First-principles data

1. Ge2SeSnTe2 in #156, (11-20) facet, 4.2 Å thick film: HSE06@PBE calculated smallest valence-to-conduction band gap at the same k-point 1.556 eV
2. ordered Ge0.25Si0.75O2 in #12, Ag on the Si site (Ag_Si) (site 2 of 2), 1 of 9 replaced: DFT-PBE calculated widest band gap in the vicinity of the Fermi level 2.470 eV, calculated HOMO-LUMO gap 0.394 eV